Simulation summary

Calculations on Ni_5 on Si(111):CH<sub>3</sub>, one CH<sub>3</sub> per outermost Si atom (no chemical reaction with the support) with PBEsol (remark: the same calculation in r2SCAN+rVV10 missed its lab check; may include a change of the surface itself; an atom lies within the surface; a larger cell may hold a lower, longer shape; the flat form isn't level) yield an energy of the heaped or upright form less the flat-lying form of 1.84 eV.
Calculations on Pt_3/NH-TiN(111) (full NH layer on the next N sites) (no chemical reaction with the support) with PBEsol (remark: the same calculation in r2SCAN+rVV10 missed its lab check; rests on an intact structure that is metastable against reacting with the surface; an idealized termination) yield an energy of the heaped or upright form less the flat-lying form of -1.06 eV.
Calculations on Co_3 on the α-cristobalite SiO<sub>2</sub>(101) surface, surface F concentration 4.9 nm⁻² (no chemical reaction with the support) with PBEsol (remark: the same calculation in r2SCAN+rVV10 missed its lab check; rests on an intact structure that is metastable against reacting with the surface; the flat form isn't level) yield an energy of the heaped or upright form less the flat-lying form of 0.06 eV.
Calculations on a supported Ag_5 cluster on bare m-HfO<sub>2</sub>(-111) (no chemical reaction with the support) with PBEsol (remark: the same calculation in r2SCAN+rVV10 missed its lab check; the heaped form may be barely stable, or a saddle) yield an energy of the heaped or upright form less the flat-lying form of 0.18 eV.
With rev-vdW-DF2, we obtain for the Mo_3 cluster on fluorinated α-Al<sub>2</sub>O<sub>3</sub>(0001) (15.3 bridging F/nm²) (no chemical reaction with the support) (remark: the same calculation in r2SCAN+rVV10 missed its lab check; the flat form isn't level) an energy of the heaped or upright form less the flat-lying form of 0.03 eV.
Calculations on a 6-atom Pd cluster on monolayer MoS2 (unreacted with the surface) with r²SCAN+rVV10 (remark: this method missed its lab check) yield an energy of the heaped or upright form less the flat-lying form of 0.09 eV.
Calculations on a 4-atom Sn cluster on bare GaN(10-10) (unreacted with the surface) with rev-vdW-DF2 (remark: the same calculation in r2SCAN+rVV10 missed its lab check) yield an energy of the heaped or upright form less the flat-lying form of 1.46 eV.
Calculations on a 6-atom iridium cluster supported on monolayer PtSe<sub>2</sub> in the 1T phase (no chemical reaction with the support) with r²SCAN+rVV10 (remark: this method missed its lab check; rests on an intact structure that is metastable against reacting with the surface) yield an energy of the heaped or upright form less the flat-lying form of -0.56 eV.
Calculations on a 4-atom silver nucleus on clean θ-TaN(0001) (Ta-terminated) (no chemical reaction with the support) with RPBE (remark: the same calculation in r2SCAN+rVV10 missed its lab check) yield an energy of the heaped or upright form less the flat-lying form of 0.84 eV.
With RPBE, we obtain for 3-atom iridium cluster on the (111) surface of copper (no chemical reaction with the support) (remark: the same calculation in r2SCAN+rVV10 missed its lab check) an energy of the heaped or upright form less the flat-lying form of 1.33 eV.
With PBEsol, we obtain for Ni_6 cluster on uncovered β-Si<sub>3</sub>N<sub>4</sub>(0001) (no chemical reaction with the support) (remark: the same calculation in r2SCAN+rVV10 missed its lab check; the surface is metastable, as it has a lower form) an energy of the heaped or upright form less the flat-lying form of 0.77 eV.
With PBEsol, we obtain for Mn_3 cluster supported on a WSe<sub>2</sub> monolayer (no chemical reaction with the support) (remark: the same calculation in r2SCAN+rVV10 missed its lab check; the heaped form may be barely stable, or a saddle) an energy of the heaped or upright form less the flat-lying form of -0.36 eV.
With RPBE, we obtain for a 4-atom In cluster on Ru(0001), with a full layer of H in fcc hollows (no chemical reaction with the support) (remark: the same calculation in r2SCAN+rVV10 missed its lab check) an energy of the heaped or upright form less the flat-lying form of 0.19 eV.
With r²SCAN+rVV10, we obtain for graphene-supported Co_2 cluster (no chemical reaction with the support) (remark: this method missed its lab check) an energy of the heaped or upright form less the flat-lying form of -0.55 eV.
With r²SCAN+rVV10, we obtain for Cu_5 cluster supported on a WS<sub>2</sub> monolayer (no chemical reaction with the support) (remark: this method missed its lab check; the flat form isn't level) an energy of the heaped or upright form less the flat-lying form of -0.08 eV.
With PBEsol, we obtain for a 3-atom Cu cluster on the bare TiC(100) surface (no chemical reaction with the support) (remark: the same calculation in r2SCAN+rVV10 missed its lab check) an energy of the heaped or upright form less the flat-lying form of 0.41 eV.